Relaxed structures from a DFT study of the reaction O-BH2* + H2O → O-BH(OH)* + H2 (co-reactant's ligand exchange; following O-H* + BH3 → O-BH2* + H2; the grafted B is bonded to one O of the surface) on α-cristobalite SiO2(101) with 4.9 single silanols per nm²

They can include metastable forms, forms that only their symmetry keeps from distorting, and reference structures, such as a clean host or a free molecule. Many lattices were held, and may come from another functional. Learned potentials proposed many of the starting structures, and made any amorphous part.

A slab (1 B, 19 H, 65 O and 32 Si atoms), relaxed in r2SCAN+rVV10 with the first 40 atoms held:
117
Lattice="12.8567 0 0 -2.0524 12.6918 0 0 0 25" pbc="T T F"
H 7.08 2.814 6
H 3.353 5.987 6
H -0.375 9.16 6
H 8.755 12.333 6
H 1.73 0.184 6.474
H 10.859 3.357 6.474
H 7.132 6.53 6.474
H 3.405 9.703 6.474
O 5.86 1.102 7.332
O 2.133 4.275 7.332
O 11.262 7.448 7.332
O 7.535 10.621 7.332
Si 6.589 2.542 7.355
Si 2.862 5.715 7.355
Si -0.866 8.888 7.355
Si 8.264 12.061 7.355
Si 2.254 0.295 7.843
O 9.267 0.518 7.774
Si 11.383 3.467 7.843
O 5.539 3.691 7.774
Si 7.656 6.64 7.843
O 1.812 6.864 7.774
Si 3.929 9.813 7.843
O 10.941 10.037 7.774
O 0 2.816 7.898
O 9.129 5.989 7.898
O 5.402 9.162 7.898
O 1.675 12.335 7.898
Si 5.232 0.017 8.345
O 2.383 1.84 8.29
Si 1.505 3.19 8.345
O 11.512 5.013 8.29
Si 10.634 6.363 8.345
O 7.785 8.186 8.29
Si 6.907 9.536 8.345
O 4.058 11.358 8.29
O 7.806 2.577 8.414
O 4.078 5.75 8.414
O 0.351 8.923 8.414
O 9.481 12.096 8.414
Si 9.108 1.72 8.851
O 10.409 2.677 8.866
Si 5.379 4.894 8.855
O 6.683 5.848 8.865
Si 1.65 8.066 8.858
O 2.956 9.019 8.864
Si 10.775 11.236 8.85
O -0.775 12.188 8.866
O 5.252 0.635 9.838
O 1.531 3.821 9.829
O 10.661 7.006 9.822
O 6.938 10.182 9.821
O 10.515 10.653 10.331
O 8.925 1.148 10.353
O 5.194 4.339 10.363
O 1.46 7.51 10.364
O 0.091 2.134 11.236
O 9.206 5.32 11.214
O 5.48 8.489 11.204
O 1.732 11.665 11.248
Si 4.578 0.381 11.282
Si 0.864 3.558 11.271
Si 9.985 6.742 11.256
Si 6.266 9.905 11.252
O 3.588 1.608 11.626
O -0.164 4.76 11.604
O 8.953 7.936 11.593
O 5.235 11.103 11.597
Si 9.408 1.357 11.886
Si 5.659 4.542 11.903
Si 1.915 7.715 11.909
Si 11.04 10.825 11.853
O -0.352 10.174 11.982
O 10.875 0.745 12.142
O 3.395 7.114 12.148
O 7.135 3.939 12.152
O -1.674 12.386 12.246
O 9.506 2.918 12.28
O 5.764 6.105 12.309
O 2.017 9.269 12.331
O 5.75 0.386 12.41
Si 12.434 1.088 12.375
O 2.018 3.578 12.404
Si 8.686 4.305 12.374
O 11.139 6.755 12.388
Si 4.94 7.491 12.373
O 7.415 9.928 12.388
Si 1.149 10.638 12.375
Si -0.395 5.892 12.744
Si 8.732 9.056 12.744
Si 5.044 12.244 12.72
O 8.347 0.562 12.82
Si 3.349 2.732 12.77
O 4.613 3.743 12.84
O 0.875 6.886 12.833
O 10.006 10.047 12.83
O -0.176 1.76 13.839
O 8.93 5.016 13.824
O 5.17 8.25 13.806
O 1.221 11.399 13.773
H 6.075 8.208 14.15
H 0.726 1.685 14.183
O 3.019 2.041 14.203
H 9.842 4.976 14.151
O -0.76 5.175 14.162
O 8.374 8.328 14.157
H 4.869 10.54 14.177
O 4.824 11.51 14.181
H -0.349 4.323 14.347
H 8.706 7.43 14.286
H 3.525 1.261 14.469
H 3.542 12.035 15.035
B 1.511 11.137 15.145
H 2.087 10.095 15.368
O 2.683 12.329 15.462
H 0.645 11.458 15.924
H 2.829 12.381 16.414

A slab (1 B, 19 H, 65 O and 32 Si atoms), relaxed in r2SCAN+rVV10 with the first 40 atoms held:
117
Lattice="12.8567 0 0 -2.0524 12.6918 0 0 0 25" pbc="T T F"
H 7.08 2.814 6
H 3.353 5.987 6
H -0.375 9.16 6
H 8.755 12.333 6
H 1.73 0.184 6.474
H 10.859 3.357 6.474
H 7.132 6.53 6.474
H 3.405 9.703 6.474
O 5.86 1.102 7.332
O 2.133 4.275 7.332
O 11.262 7.448 7.332
O 7.535 10.621 7.332
Si 6.589 2.542 7.355
Si 2.862 5.715 7.355
Si -0.866 8.888 7.355
Si 8.264 12.061 7.355
Si 2.254 0.295 7.843
O 9.267 0.518 7.774
Si 11.383 3.467 7.843
O 5.539 3.691 7.774
Si 7.656 6.64 7.843
O 1.812 6.864 7.774
Si 3.929 9.813 7.843
O 10.941 10.037 7.774
O 0 2.816 7.898
O 9.129 5.989 7.898
O 5.402 9.162 7.898
O 1.675 12.335 7.898
Si 5.232 0.017 8.345
O 2.383 1.84 8.29
Si 1.505 3.19 8.345
O 11.512 5.013 8.29
Si 10.634 6.363 8.345
O 7.785 8.186 8.29
Si 6.907 9.536 8.345
O 4.058 11.358 8.29
O 7.806 2.577 8.414
O 4.078 5.75 8.414
O 0.351 8.923 8.414
O 9.481 12.096 8.414
Si 10.777 11.239 8.849
Si 9.108 1.721 8.851
O 10.409 2.678 8.863
Si 5.379 4.892 8.851
O 6.68 5.849 8.864
Si 1.649 8.064 8.852
O 2.952 9.02 8.867
O -0.772 12.188 8.867
O 5.253 0.649 9.831
O 1.545 3.828 9.824
O 10.675 7.016 9.816
O 6.897 10.163 9.836
O 5.194 4.299 10.342
O 1.437 7.482 10.345
O 10.544 10.67 10.343
O 8.941 1.149 10.351
O 0.128 2.115 11.22
O 9.206 5.337 11.189
Si 9.997 6.75 11.248
O 1.779 11.652 11.237
Si 4.604 0.39 11.282
Si 0.882 3.55 11.263
O 5.473 8.53 11.321
Si 6.271 9.94 11.309
O 3.569 1.582 11.636
O -0.161 4.737 11.599
O 8.98 7.952 11.589
O 5.287 11.161 11.688
Si 9.43 1.377 11.879
Si 5.685 4.515 11.871
Si 1.93 7.652 11.878
Si 11.057 10.839 11.867
O -0.325 10.196 12.014
O 10.897 0.75 12.132
O 7.161 3.906 12.111
O 3.401 7.03 12.078
O 9.565 2.947 12.242
O 5.795 6.081 12.237
Si 8.703 4.307 12.343
O 2.043 9.215 12.286
Si 1.206 10.587 12.311
O -1.649 12.393 12.287
O 5.758 0.427 12.411
Si 12.449 1.098 12.372
O 2.034 3.576 12.399
O 11.155 6.743 12.378
Si 4.93 7.439 12.396
O 7.463 9.942 12.402
Si -0.391 5.867 12.738
O 8.367 0.634 12.833
Si 3.367 2.732 12.763
O 4.646 3.719 12.823
O 0.885 6.858 12.828
Si 8.765 9.055 12.759
O 10.044 10.047 12.845
Si 5.057 12.309 12.812
O 1.402 11.304 13.748
O -0.17 1.804 13.826
O 8.92 5.022 13.796
O 5.02 8.018 13.905
H 9.825 4.985 14.14
H 0.743 1.784 14.15
O 3.024 2.074 14.212
O -0.75 5.145 14.155
H 8.663 7.373 14.232
H 5.875 8.322 14.232
O 8.462 8.316 14.173
H -0.406 4.254 14.291
O 4.871 11.659 14.279
H 3.634 1.429 14.599
H 4.073 11.896 14.765
B 1.331 11.436 15.078
H 3.436 9.284 15.452
O 2.163 12.403 15.608
H 0.594 10.806 15.776
H 3.095 9.453 16.095
H 2.095 12.47 16.565

A slab (1 B, 19 H, 65 O and 32 Si atoms), relaxed in r2SCAN+rVV10 with the first 40 atoms held:
117
Lattice="12.8567 0 0 -2.0524 12.6918 0 0 0 25" pbc="T T F"
H 7.08 2.814 6
H 3.353 5.987 6
H -0.375 9.16 6
H 8.755 12.333 6
H 1.73 0.184 6.474
H 10.859 3.357 6.474
H 7.132 6.53 6.474
H 3.405 9.703 6.474
O 5.86 1.102 7.332
O 2.133 4.275 7.332
O 11.262 7.448 7.332
O 7.535 10.621 7.332
Si 6.589 2.542 7.355
Si 2.862 5.715 7.355
Si -0.866 8.888 7.355
Si 8.264 12.061 7.355
Si 2.254 0.295 7.843
O 9.267 0.518 7.774
Si 11.383 3.467 7.843
O 5.539 3.691 7.774
Si 7.656 6.64 7.843
O 1.812 6.864 7.774
Si 3.929 9.813 7.843
O 10.941 10.037 7.774
O 0 2.816 7.898
O 9.129 5.989 7.898
O 5.402 9.162 7.898
O 1.675 12.335 7.898
Si 5.232 0.017 8.345
O 2.383 1.84 8.29
Si 1.505 3.19 8.345
O 11.512 5.013 8.29
Si 10.634 6.363 8.345
O 7.785 8.186 8.29
Si 6.907 9.536 8.345
O 4.058 11.358 8.29
O 7.806 2.577 8.414
O 4.078 5.75 8.414
O 0.351 8.923 8.414
O 9.481 12.096 8.414
Si 9.104 1.719 8.848
Si 10.775 11.236 8.85
O 10.41 2.671 8.867
Si 5.381 4.894 8.852
O 6.683 5.849 8.865
Si 1.651 8.068 8.859
O 2.958 9.018 8.864
O -0.777 12.191 8.868
O 5.259 0.655 9.828
O 1.531 3.787 9.847
O 10.674 7.008 9.82
O 6.936 10.184 9.821
O 8.889 1.139 10.34
O 10.519 10.649 10.331
O 5.206 4.329 10.356
O 1.464 7.517 10.368
O 9.289 5.269 11.208
O 5.526 8.462 11.206
O 1.777 11.629 11.185
Si 4.594 0.358 11.27
O 0.105 2.126 11.322
Si 0.901 3.538 11.31
Si 10.021 6.714 11.259
Si 6.29 9.888 11.262
O 3.581 1.567 11.636
O 8.959 7.877 11.613
O 5.246 11.064 11.636
O -0.108 4.751 11.651
Si 11.063 10.788 11.849
Si 9.403 1.31 11.863
Si 5.711 4.522 11.884
Si 1.948 7.721 11.906
O -0.319 10.161 11.95
O 10.864 0.649 12.044
O 7.19 3.92 12.107
O 3.427 7.104 12.114
O 9.55 2.863 12.282
O 5.797 6.079 12.306
O 2.048 9.271 12.34
Si 1.18 10.644 12.349
O -1.682 12.344 12.286
O 5.771 0.379 12.39
Si 12.399 1.031 12.369
O 2.069 3.537 12.434
Si 8.743 4.261 12.361
O 11.183 6.753 12.383
Si 4.972 7.466 12.368
O 7.458 9.911 12.379
Si 8.755 9.016 12.749
Si 5.045 12.22 12.743
O 8.361 0.53 12.823
Si 3.42 2.711 12.772
O 4.687 3.704 12.828
Si -0.352 5.905 12.764
O 0.92 6.893 12.847
O 10.048 9.984 12.826
O 1.253 11.473 13.689
O -0.248 1.712 13.843
O 8.97 4.967 13.813
O 5.183 8.207 13.808
H 9.878 4.939 14.15
O -0.73 5.22 14.195
H 6.081 8.165 14.169
O 8.384 8.312 14.17
O 4.796 11.548 14.218
O 3.317 2.042 14.261
H 8.732 7.426 14.327
H 4.832 10.581 14.264
H 2.522 1.519 14.431
H -0.219 4.451 14.466
H 12.398 1.165 14.605
H 4.418 0.752 14.982
H 3.383 12.213 15.027
B 1.305 11.594 15.129
O 2.555 12.584 15.418
H 0.358 12.221 15.571
H 1.582 10.578 15.717

A slab (1 B, 19 H, 65 O and 32 Si atoms), relaxed in r2SCAN+rVV10 with the first 40 atoms held:
117
Lattice="12.8567 0 0 -2.0524 12.6918 0 0 0 25" pbc="T T F"
H 7.08 2.814 6
H 3.353 5.987 6
H -0.375 9.16 6
H 8.755 12.333 6
H 1.73 0.184 6.474
H 10.859 3.357 6.474
H 7.132 6.53 6.474
H 3.405 9.703 6.474
O 5.86 1.102 7.332
O 2.133 4.275 7.332
O 11.262 7.448 7.332
O 7.535 10.621 7.332
Si 6.589 2.542 7.355
Si 2.862 5.715 7.355
Si -0.866 8.888 7.355
Si 8.264 12.061 7.355
Si 2.254 0.295 7.843
O 9.267 0.518 7.774
Si 11.383 3.467 7.843
O 5.539 3.691 7.774
Si 7.656 6.64 7.843
O 1.812 6.864 7.774
Si 3.929 9.813 7.843
O 10.941 10.037 7.774
O 0 2.816 7.898
O 9.129 5.989 7.898
O 5.402 9.162 7.898
O 1.675 12.335 7.898
Si 5.232 0.017 8.345
O 2.383 1.84 8.29
Si 1.505 3.19 8.345
O 11.512 5.013 8.29
Si 10.634 6.363 8.345
O 7.785 8.186 8.29
Si 6.907 9.536 8.345
O 4.058 11.358 8.29
O 7.806 2.577 8.414
O 4.078 5.75 8.414
O 0.351 8.923 8.414
O 9.481 12.096 8.414
Si 9.104 1.719 8.847
Si 10.775 11.236 8.85
O 10.41 2.671 8.868
Si 5.381 4.894 8.852
O 6.683 5.849 8.866
Si 1.651 8.068 8.859
O 2.958 9.018 8.864
O -0.777 12.191 8.868
O 5.259 0.653 9.829
O 1.531 3.789 9.847
O 10.674 7.007 9.821
O 6.936 10.184 9.821
O 8.888 1.139 10.339
O 10.521 10.648 10.331
O 5.206 4.327 10.356
O 1.463 7.519 10.369
O 9.285 5.274 11.212
O 5.528 8.463 11.209
O 1.778 11.629 11.192
Si 4.594 0.358 11.27
O 0.103 2.13 11.321
Si 0.9 3.541 11.308
Si 10.02 6.718 11.261
Si 6.291 9.89 11.263
O 3.581 1.568 11.634
O 8.962 7.883 11.614
O 5.247 11.066 11.636
O -0.109 4.753 11.651
Si 11.066 10.79 11.848
Si 9.404 1.311 11.86
Si 5.711 4.521 11.884
Si 1.949 7.721 11.906
O 10.865 0.649 12.04
O -0.317 10.162 11.951
O 7.19 3.918 12.109
O 3.427 7.102 12.112
O 9.553 2.864 12.276
O 5.798 6.078 12.303
O 2.05 9.27 12.344
O -1.679 12.347 12.279
O 5.771 0.382 12.39
Si 12.399 1.032 12.365
O 2.067 3.538 12.433
Si 8.743 4.26 12.362
O 11.182 6.754 12.385
Si 4.973 7.464 12.368
O 7.459 9.915 12.38
Si 1.182 10.643 12.356
Si 5.045 12.223 12.743
O 8.361 0.534 12.824
Si 3.419 2.712 12.769
O 4.685 3.704 12.829
Si -0.351 5.907 12.765
O 0.922 6.893 12.848
Si 8.756 9.023 12.75
O 10.05 9.99 12.828
O 1.25 11.466 13.699
O -0.252 1.709 13.841
O 8.972 4.959 13.818
O 5.178 8.201 13.811
H 9.881 4.933 14.153
O -0.728 5.222 14.196
H 6.076 8.165 14.172
O 8.384 8.321 14.171
O 4.8 11.554 14.219
O 3.307 2.039 14.257
H 8.742 7.44 14.338
H 4.819 10.587 14.268
H 2.505 1.523 14.416
H -0.21 4.459 14.472
H 12.37 1.168 14.601
H 4.404 0.754 14.976
H 3.396 12.237 15.024
B 1.338 11.568 15.14
O 2.561 12.592 15.414
H 0.382 12.155 15.616
H 1.668 10.553 15.703

A slab (1 B, 19 H, 65 O and 32 Si atoms), relaxed in r2SCAN+rVV10 with the first 40 atoms held:
117
Lattice="12.8567 0 0 -2.0524 12.6918 0 0 0 25" pbc="T T F"
H 7.08 2.814 6
H 3.353 5.987 6
H -0.375 9.16 6
H 8.755 12.333 6
H 1.73 0.184 6.474
H 10.859 3.357 6.474
H 7.132 6.53 6.474
H 3.405 9.703 6.474
O 5.86 1.102 7.332
O 2.133 4.275 7.332
O 11.262 7.448 7.332
O 7.535 10.621 7.332
Si 6.589 2.542 7.355
Si 2.862 5.715 7.355
Si -0.866 8.888 7.355
Si 8.264 12.061 7.355
Si 2.254 0.295 7.843
O 9.267 0.518 7.774
Si 11.383 3.467 7.843
O 5.539 3.691 7.774
Si 7.656 6.64 7.843
O 1.812 6.864 7.774
Si 3.929 9.813 7.843
O 10.941 10.037 7.774
O 0 2.816 7.898
O 9.129 5.989 7.898
O 5.402 9.162 7.898
O 1.675 12.335 7.898
Si 5.232 0.017 8.345
O 2.383 1.84 8.29
Si 1.505 3.19 8.345
O 11.512 5.013 8.29
Si 10.634 6.363 8.345
O 7.785 8.186 8.29
Si 6.907 9.536 8.345
O 4.058 11.358 8.29
O 7.806 2.577 8.414
O 4.078 5.75 8.414
O 0.351 8.923 8.414
O 9.481 12.096 8.414
Si 9.103 1.72 8.847
Si 5.382 4.896 8.847
O 10.41 2.67 8.867
O 6.683 5.851 8.865
Si 1.65 8.066 8.86
O 2.956 9.018 8.864
Si 10.774 11.236 8.852
O -0.775 12.19 8.868
O 5.24 0.642 9.838
O 1.551 3.789 9.845
O 10.68 7.006 9.821
O 6.938 10.187 9.82
O 8.877 1.145 10.339
O 5.215 4.325 10.349
O 10.515 10.664 10.338
O 1.466 7.496 10.363
O 9.295 5.265 11.206
O 5.513 8.475 11.198
O 1.792 11.62 11.249
Si 4.614 0.344 11.298
O 0.139 2.1 11.289
Si 0.915 3.521 11.3
Si 10.033 6.708 11.262
Si 6.295 9.891 11.263
O -0.118 4.715 11.636
O 8.973 7.869 11.62
O 5.261 11.07 11.648
O 3.604 1.545 11.705
Si 9.422 1.311 11.852
Si 5.729 4.541 11.869
Si 1.953 7.683 11.902
O -0.316 10.148 11.927
Si 11.069 10.785 11.855
O 10.886 0.653 11.986
O 7.196 3.915 12.104
O 3.437 7.073 12.105
O 9.565 2.863 12.277
O 5.835 6.098 12.275
O 2.048 9.23 12.337
O -1.674 12.335 12.319
O 5.805 0.385 12.399
Si 12.414 1.028 12.354
O 2.078 3.542 12.432
Si 8.75 4.256 12.358
O 11.198 6.735 12.383
Si 4.977 7.466 12.356
O 7.465 9.899 12.377
Si 1.178 10.602 12.377
O 8.397 0.53 12.83
Si 3.437 2.732 12.778
O 4.679 3.76 12.816
Si -0.348 5.863 12.757
O 0.932 6.842 12.842
Si 8.763 9.01 12.753
O 10.056 9.977 12.83
Si 5.078 12.226 12.759
O 12.554 1.749 13.814
O 8.97 4.962 13.813
O 5.177 8.192 13.804
O 1.204 11.352 13.762
H 9.879 4.938 14.15
O -0.715 5.146 14.177
H 6.08 8.178 14.156
O 8.389 8.306 14.173
O 4.836 11.574 14.241
O 3.331 2.042 14.264
H -0.371 4.255 14.31
H 8.725 7.414 14.323
H 4.785 10.609 14.296
H -0.149 1.169 14.565
H 4.241 0.608 14.927
H 3.217 2.646 15.004
H 3.405 12.269 15.016
B 1.504 11.287 15.179
O 2.538 12.519 15.412
H 2.141 10.313 15.513
H 0.555 11.57 15.871

A slab (1 B, 19 H, 65 O and 32 Si atoms), relaxed in r2SCAN+rVV10 with the first 40 atoms held:
117
Lattice="12.8567 0 0 -2.0524 12.6918 0 0 0 25" pbc="T T F"
H 7.08 2.814 6
H 3.353 5.987 6
H -0.375 9.16 6
H 8.755 12.333 6
H 1.73 0.184 6.474
H 10.859 3.357 6.474
H 7.132 6.53 6.474
H 3.405 9.703 6.474
O 5.86 1.102 7.332
O 2.133 4.275 7.332
O 11.262 7.448 7.332
O 7.535 10.621 7.332
Si 6.589 2.542 7.355
Si 2.862 5.715 7.355
Si -0.866 8.888 7.355
Si 8.264 12.061 7.355
Si 2.254 0.294 7.843
O 9.266 0.518 7.774
Si 11.383 3.467 7.843
O 5.539 3.691 7.774
Si 7.656 6.64 7.843
O 1.812 6.864 7.774
Si 3.929 9.813 7.843
O 10.942 10.037 7.774
O 0 2.816 7.898
O 9.129 5.989 7.898
O 5.402 9.162 7.898
O 1.675 12.335 7.898
Si 5.232 0.017 8.345
O 2.383 1.84 8.29
Si 1.505 3.19 8.345
O 11.512 5.013 8.29
Si 10.634 6.363 8.345
O 7.785 8.186 8.29
Si 6.907 9.536 8.345
O 4.058 11.358 8.29
O 7.806 2.577 8.414
O 4.078 5.75 8.414
O 0.351 8.923 8.414
O 9.48 12.096 8.414
Si 9.109 1.722 8.845
Si 1.646 8.066 8.85
O 10.409 2.678 8.866
Si 5.378 4.892 8.858
O 6.679 5.85 8.866
O 2.957 9.013 8.87
Si 10.779 11.237 8.853
O -0.773 12.192 8.867
O 5.28 0.637 9.834
O 1.544 3.837 9.822
O 10.664 7.015 9.819
O 6.899 10.156 9.841
O 8.945 1.132 10.339
O 1.401 7.492 10.339
O 10.562 10.66 10.344
O 5.199 4.324 10.363
O 0.145 2.123 11.221
O 9.182 5.363 11.213
O 1.8 11.63 11.235
Si 4.616 0.361 11.277
Si 0.897 3.557 11.269
Si 9.993 6.764 11.258
O 5.506 8.503 11.341
Si 6.285 9.923 11.313
O 3.59 1.564 11.602
O -0.148 4.737 11.62
O 8.99 7.975 11.613
O 5.273 11.131 11.688
Si 9.469 1.387 11.849
Si 5.676 4.501 11.904
Si 1.911 7.659 11.863
Si -1.752 10.835 11.863
O 3.384 7.013 12.001
O -0.288 10.186 12.011
O 10.923 0.75 12.113
O 7.161 3.909 12.136
O 9.578 2.956 12.195
O 5.763 6.063 12.323
O 2.071 9.206 12.3
O -1.614 12.397 12.256
O 5.779 0.4 12.411
Si 12.48 1.092 12.365
O 2.064 3.576 12.39
Si 8.707 4.308 12.353
O 11.156 6.745 12.382
Si 4.892 7.419 12.382
O 7.472 9.971 12.409
Si 1.237 10.603 12.371
O 8.41 0.64 12.818
Si 3.367 2.684 12.753
O 4.646 3.675 12.84
Si -0.388 5.874 12.75
O 0.892 6.859 12.832
Si 8.784 9.093 12.769
O 10.068 10.071 12.843
Si 5.099 12.328 12.761
O -0.157 1.776 13.827
O 8.949 4.964 13.824
O 1.459 11.321 13.786
O 4.875 8.062 13.887
H 9.864 4.936 14.144
H 0.745 1.723 14.177
O 3.011 1.951 14.162
O -0.764 5.171 14.171
O 8.436 8.396 14.195
H 3.351 1.056 14.299
H 5.73 8.177 14.32
O 4.963 11.721 14.284
H -0.352 4.322 14.371
H 8.847 7.549 14.398
H 3.295 9.26 14.655
H 3.765 10.732 14.892
H 5.714 11.885 14.862
B 1.567 10.621 15.073
H 0.901 9.614 15.151
O 3.094 10.058 15.173
H 1.495 11.393 15.996

A slab (1 B, 17 H, 65 O and 32 Si atoms), relaxed in r2SCAN+rVV10 with the first 40 atoms held:
115
Lattice="12.8567 0 0 -2.0524 12.6918 0 0 0 25" pbc="T T F"
H 7.08 2.814 6
H 3.353 5.987 6
H -0.375 9.16 6
H 8.755 12.333 6
H 1.73 0.184 6.474
H 10.859 3.357 6.474
H 7.132 6.53 6.474
H 3.405 9.703 6.474
O 5.86 1.102 7.332
O 2.133 4.275 7.332
O 11.262 7.448 7.332
O 7.535 10.621 7.332
Si 6.589 2.542 7.355
Si 2.862 5.715 7.355
Si -0.866 8.888 7.355
Si 8.264 12.061 7.355
Si 2.254 0.295 7.843
O 9.267 0.518 7.774
Si 11.383 3.467 7.843
O 5.539 3.691 7.774
Si 7.656 6.64 7.843
O 1.812 6.864 7.774
Si 3.929 9.813 7.843
O 10.941 10.037 7.774
O 0 2.816 7.898
O 9.129 5.989 7.898
O 5.402 9.162 7.898
O 1.675 12.335 7.898
Si 5.232 0.017 8.345
O 2.383 1.84 8.29
Si 1.505 3.19 8.345
O 11.512 5.013 8.29
Si 10.634 6.363 8.345
O 7.785 8.186 8.29
Si 6.907 9.536 8.345
O 4.058 11.358 8.29
O 7.806 2.577 8.414
O 4.078 5.75 8.414
O 0.351 8.923 8.414
O 9.481 12.096 8.414
Si 9.108 1.72 8.853
O 10.409 2.676 8.865
Si 5.38 4.894 8.852
O 6.681 5.85 8.864
Si 1.65 8.062 8.851
O 2.951 9.023 8.867
Si 10.777 11.238 8.851
O -0.772 12.188 8.868
O 5.216 0.633 9.842
O 1.534 3.835 9.82
O 10.674 7.016 9.817
O 6.921 10.189 9.821
O 1.46 7.451 10.334
O 10.546 10.665 10.343
O 8.934 1.149 10.355
O 5.204 4.325 10.354
O 0.151 2.121 11.243
O 9.236 5.325 11.207
O 5.462 8.524 11.219
Si 4.599 0.428 11.319
Si 0.881 3.568 11.266
Si 10.006 6.749 11.254
Si 6.264 9.93 11.268
O 1.745 11.711 11.369
O -0.175 4.745 11.601
O 8.972 7.941 11.592
O 5.253 11.133 11.645
O 3.602 1.643 11.691
Si 9.44 1.361 11.883
Si 5.704 4.554 11.88
Si 1.946 7.65 11.867
Si 11.059 10.829 11.869
O -0.33 10.177 12.021
O 10.912 0.746 12.114
O 7.171 3.929 12.122
O 3.426 7.053 12.103
O 5.834 6.123 12.246
O 2.057 9.219 12.224
O 9.552 2.925 12.267
O -1.64 12.385 12.284
O 5.804 0.465 12.399
Si 12.464 1.092 12.38
O 2.045 3.64 12.385
Si 8.719 4.303 12.362
O 11.166 6.768 12.381
Si 4.96 7.476 12.357
O 7.432 9.93 12.386
Si 1.194 10.567 12.377
Si -0.384 5.882 12.739
Si 8.745 9.056 12.747
O 8.395 0.578 12.837
Si 3.373 2.814 12.798
O 4.654 3.798 12.846
O 0.904 6.858 12.819
O 10.021 10.048 12.835
Si 5.065 12.287 12.765
O -0.175 1.782 13.84
O 8.944 5.015 13.813
O 5.152 8.177 13.817
O 1.387 11.066 13.891
H 0.719 1.73 14.209
H 9.847 4.962 14.163
O -0.75 5.176 14.161
H 6.05 8.143 14.178
O 8.395 8.325 14.158
O 4.774 11.635 14.233
O 3.011 2.217 14.258
H -0.352 4.318 14.348
H 8.726 7.427 14.285
H 4.878 10.68 14.325
H 3.65 1.677 14.752
B 1.211 11.983 14.875
H 3.129 12.357 15.003
H 0.127 12.223 15.317
O 2.277 12.663 15.374

A slab (1 B, 17 H, 65 O and 32 Si atoms), relaxed in r2SCAN+rVV10 with the first 40 atoms held:
115
Lattice="12.8567 0 0 -2.0524 12.6918 0 0 0 25" pbc="T T F"
H 7.08 2.814 6
H 3.353 5.987 6
H -0.375 9.16 6
H 8.755 12.333 6
H 1.73 0.184 6.474
H 10.859 3.357 6.474
H 7.132 6.53 6.474
H 3.405 9.703 6.474
O 5.86 1.102 7.332
O 2.133 4.275 7.332
O 11.262 7.448 7.332
O 7.535 10.621 7.332
Si 6.589 2.542 7.355
Si 2.862 5.715 7.355
Si -0.866 8.888 7.355
Si 8.264 12.061 7.355
Si 2.254 0.295 7.843
O 9.267 0.518 7.774
Si 11.383 3.467 7.843
O 5.539 3.691 7.774
Si 7.656 6.64 7.843
O 1.812 6.864 7.774
Si 3.929 9.813 7.843
O 10.941 10.037 7.774
O 0 2.816 7.898
O 9.129 5.989 7.898
O 5.402 9.162 7.898
O 1.675 12.335 7.898
Si 5.232 0.017 8.345
O 2.383 1.84 8.29
Si 1.505 3.19 8.345
O 11.512 5.013 8.29
Si 10.634 6.363 8.345
O 7.785 8.186 8.29
Si 6.907 9.536 8.345
O 4.058 11.358 8.29
O 7.806 2.577 8.414
O 4.078 5.75 8.414
O 0.351 8.923 8.414
O 9.481 12.096 8.414
Si 10.776 11.238 8.85
Si 9.108 1.72 8.854
O 10.409 2.677 8.864
Si 5.378 4.893 8.855
O 6.681 5.848 8.865
Si 1.651 8.066 8.854
O 2.954 9.021 8.867
O -0.772 12.187 8.868
O 5.239 0.639 9.839
O 1.531 3.836 9.819
O 10.669 7.008 9.821
O 6.937 10.175 9.823
O 10.53 10.662 10.339
O 8.932 1.152 10.356
O 5.186 4.326 10.357
O 1.458 7.501 10.358
O 0.113 2.13 11.225
O 9.206 5.326 11.208
O 5.466 8.504 11.22
Si 4.592 0.392 11.297
Si 0.869 3.565 11.259
Si 9.989 6.744 11.253
Si 6.259 9.918 11.259
O 1.745 11.667 11.261
O -0.174 4.754 11.593
O 8.961 7.943 11.587
O 5.247 11.128 11.593
O 3.584 1.599 11.662
Si 9.407 1.364 11.892
Si 5.661 4.532 11.894
Si 1.92 7.687 11.901
Si 11.03 10.841 11.867
O -0.357 10.195 12.024
O 10.881 0.762 12.148
O 7.138 3.929 12.132
O 3.4 7.097 12.142
O 9.516 2.929 12.28
O 5.775 6.098 12.282
O 2.016 9.248 12.318
Si 1.162 10.614 12.346
O -1.678 12.397 12.273
O 5.759 0.385 12.419
Si 12.437 1.109 12.377
O 2.031 3.608 12.378
Si 8.684 4.308 12.365
O 11.143 6.754 12.388
Si 4.946 7.48 12.373
O 7.414 9.925 12.392
Si -0.399 5.878 12.74
Si 8.729 9.053 12.745
O 8.349 0.578 12.826
Si 3.342 2.748 12.788
O 4.622 3.741 12.846
O 0.875 6.873 12.831
O 10 10.051 12.836
Si 5.051 12.24 12.759
O -0.164 1.809 13.828
O 8.911 5.031 13.813
O 5.171 8.199 13.822
O 1.264 11.344 13.787
H 0.754 1.791 14.144
O 2.946 2.117 14.223
H 9.815 4.977 14.158
O -0.752 5.151 14.155
H 6.078 8.166 14.162
O 8.384 8.308 14.153
H 4.959 10.553 14.222
O 4.845 11.512 14.195
H -0.399 4.263 14.294
H 8.691 7.398 14.253
H 3.466 1.402 14.638
B 2.006 11.406 14.917
H 2.488 10.442 15.429
O 2.111 12.649 15.481
H 2.695 12.669 16.244
